DFT results

r2SCAN+D4 gives orthorhombic germanium(II) sulfide (Cmcm, #63) a ΔHf of -0.28 eV per atom. Experiment gives GeS (Pnma) a formation enthalpy of -69 kJ/mol, or -0.358 eV/atom (298 K).